| Compound | Space group | Case | Theory | Remark | Result |
|---|---|---|---|---|---|
| ScIrCoGa | F-43m | La substituting for Sc, 1 in 8 | PBEsol | - | N(E) within ~0.4 eV of E_F 0.400 states/eV per atom |
| L12 TaCo₃ | #221 | - | rev-vdW-DF2 | - | N(E) within ~0.4 eV of E_F 1.092 states/eV per atom |
| LaAuS₂ | #58 | - | r2SCAN | - | length of lattice vector a 6.271 Å; unit-cell parameter b 7.373 Å; length of lattice vector c 4.453 Å |
| BeCd₃S₄ | #215 | P_{S}, 1/16 substitution | HSE06 | doubtful: it includes the strain energy of another functional's geometry | substitution energy 3.0 eV |
| Ba₃SrMg₈ | #156 | Ca_{Ba} (next to 3 Ba, 12 Mg and 1 Sr), 1/9 substitution | r2SCAN | - | N(E) within ~0.4 eV of E_F 0.737 states/eV per atom |
| SrCu₂GeSe₄ | #40 | In_{Ge}, dopant: In, 16.7% | r2SCAN | - | length of lattice vector a 10.74 Å; unit-cell parameter b 10.88 Å; length of lattice vector c 6.614 Å; average nearest-neighbor distance at the 4-coordinate dopant site 2.565 Å; change in average atomic volume 0.979 % |
| PdAl₂ | #225 | Li_{Pd}, 1/8 substitution | TM | - | N(E) within ~0.4 eV of E_F 0.396 states/eV per atom |
| Mn7As3P | Amm2 | - | PBEsol | - | V/N 13 Å³ per atom |
| YIr₃ | #12 | - | PBEsol | - | V/N 17 Å³ per atom |
| Hf₂PdNiSi₂ | #160 | - | r2SCAN | - | V/N 17 Å³ per atom |
| Ga5AlN5As | Cm | - | r2SCAN+D4 | - | N(E) within ~0.4 eV of E_F 0.035 states/eV per atom |
| YSc2N | R-3m | (11-20) surface, 6.5 Å film | PBEsol | - | N(E) within ~0.2 eV of E_F 1.211 states/eV per atom |
| Li₂NiCuO₄ | #10 | Pt_{Ni}, 1/4 substitution | HSE06 | - | substitution energy 0.7 eV |
| H₃CdSI₃ | #1 | - | PET-OMAD-S+D3(BJ) (machine-learned potential) | - | bulk modulus 12 GPa |
| SrZn2F6 | P-31m | (11-20) surface, 10.6 Å film | BEEF-vdW | doubtful: it includes the strain energy of another functional's geometry | specific surface energy 0.5 J m⁻² |
| MgCd2Zn3S6 | P31m | (10-10) surface, 5.9 Å film | PBEsol | - | ionisation energy 6.2 eV |
| WHf₂S₆ | #162 | - | LDA | - | V/N 19 Å³ per atom |
| (110)-oriented TiTaNbRh surface | #99 | 4.5 Å thick film | r2SCAN | - | average nearest-neighbor distance 2.579 Å; geometric slab thickness excluding atomic radii 2.212 Å; minimum nearest-neighbour distance 2.527 Å |
| KH3Cu2Se2O10 | C2/m | neutral Cu vacancy, 36-atom cell | r2SCAN+D3(BJ) | - | net spin magnetisation per cell 1 μB; largest single-site spin moment (m_max) 0.759 μB |
| Cd3SSe2 | Cc | (010) surface, 12.7 Å film | HSE06 | - | electron affinity χ 4.2 eV |
| (11-20)-oriented In₃GaAsSb₃ surface | #160 | 8.9 Å thick film | r2SCAN+D3(BJ) | - | electron affinity χ 3.8 eV |
| AgCuIn4 | Cccm | neutral Cu interstitial, 36-atom cell | PBEsol | - | N(E) within ~0.4 eV of E_F 0.341 states/eV per atom |
| In8PAs7 | Cm | Se substituting for As (site 4 of 7), 1 in 21 | r2SCAN+D3(BJ)-ATM | - | theoretical E_gap (HOMO-LUMO) 0.000 eV |
| Ba₂YZrO₆ | #12 | neutral Zr_{Ba}, 30-atom simulation cell | r2SCAN+D3(BJ) | - | N(E) within ~0.4 eV of E_F 0.576 states/eV per atom |
| MgBi2O6 | P42/mnm | Co substituting for Bi, 1 in 8 | vdW-DF | doubtful: it includes the strain energy of another functional's geometry | substitution energy 0.7 eV |
| pyrite-type ruthenium(IV) sulfide | #205 | Cl_{S}, 1/16 substitution | PBEsol | - | substitution energy 1.3 eV |
| Sn3Ge6Si14P | P1 | close pair | HSE06 | - | theoretical largest energy gap near the Fermi level 0.366 eV; theoretical E_gap (HOMO-LUMO) 0.366 eV |
| (110)-oriented RhSn₄ surface | #142 | 4.4 Å thick film | HSE06 | - | work function φ 4.4 eV |
| Mg₂₄CSe₂₃ | #146 | - | LDA | - | largest single-site spin moment (m_max) 0.669 μB |
| Nb₂FePd | #123 | - | HSE06 | - | theoretical VBM–CBM gap 0.0 eV |
| Ta₂NbIn₂Se₆ | #5 | - | MS1 | - | N(E) within ~0.4 eV of E_F 0.314 states/eV per atom |
| fluorite-type PtAl2 | Fm-3m | Cr substituting for Al, 1 in 16 | r2SCAN | - | substitution energy 1.5 eV |